DFT results

Formula, Space group, System, Functional, Remark, r2SCAN energy of H2 fragments coadsorbed on neighboring sites [eV]
Cu2GaTe3, Cc, (110) surface, DFT (r2SCAN), "on the Te side of (110), next to Te", 0.27
HfZrP, Pnma, (101)-oriented surface, DFT (r2SCAN), "on (101), next to Hf and Zr", -2.32
SrCu9Sn4, I4/mcm, (001)-oriented surface, DFT (r2SCAN), "on (001), next to Cu, Sn and Sr", 0.46
Fe4Ni, R-3m, (01-15)-oriented surface, DFT (r2SCAN), "on (01−15), next to Fe and Ni", -1.13
Sc11Co4In9, Cmmm, (110)-oriented surface, DFT (r2SCAN), "on (110), next to Sc", -2.08
YRh3C, Pm-3m, (111)-oriented surface, DFT (r2SCAN), "on (111), next to Rh and Y", -2.07
TaFeGe, Pnma, (101) surface, DFT (r2SCAN), "on (101), next to Fe and Ta", -1.38
Eu2RuH6, Fm-3m, (111)-oriented surface, DFT (r2SCAN), "on (111), next to Eu and Ru", 1.38
Ba12Ga3O4, Im-3, (110) surface, DFT (r2SCAN), "on the first side of (110), next to Ba and Ga", -1.24
ScSnO, P4/nmm, (102) surface, DFT (r2SCAN), "on (102), next to Sc and Sn", 0.27
Y3Ni2Ga9, Immm, (123)-oriented surface, DFT (r2SCAN), "on (123), next to Ga, Ni and Y", -0.79
Ir2In5, C2/c, (20-1)-oriented surface, DFT (r2SCAN), "on (20−1), next to Ir", -0.98
Cu2CdGeTe3S, Cm, (010)-oriented surface, DFT (r2SCAN), "on (010), next to Cd, Cu and Te", 0.48
Ti8C3N2, R-3m, (01-12)-oriented surface, DFT (r2SCAN), "on the Ti2C side of (01−12), next to Ti", -2.05
rock-salt ScAs, Fm-3m, (100) surface, DFT (r2SCAN), "on (100), next to As and Sc", 2.03
Ba7In3O2, Cmmm, (010)-oriented surface, DFT (r2SCAN), "on the BaIn side of (010), next to In", -0.18
CaMg2Ni9, R-3m, (02-21)-oriented surface, DFT (r2SCAN), "on (02−21), next to Ca, Mg and Ni", -1.41
TlY3N2, P63/mmc, (0001)-oriented surface, DFT (r2SCAN), "on the Y side of (0001), next to Y", -2.43
Mg5In2, Ibam, (110) surface, DFT (r2SCAN), "on (110), next to Mg", -0.15
Li3V6O16, Pm, (10-1)-oriented surface, DFT (r2SCAN), "on the second side of (10−1), next to Li and O", 1.31
Zr4CuAl, I422, (211)-oriented surface, DFT (r2SCAN), "on the ZrCu side of (211), next to Cu and Zr", -2.13
Sc2ZrO, Cmmm, (100) surface, DFT (r2SCAN), "on (100), next to Sc and Zr", -2.33
Cs2Au3Sn, Pmma, (101)-oriented surface, DFT (r2SCAN), "on (101), next to Au and Cs", -0.37
Ag2HgSnTe2Se2, C2, (100)-oriented surface, DFT (r2SCAN), "on (100), next to Se and Te", 1.02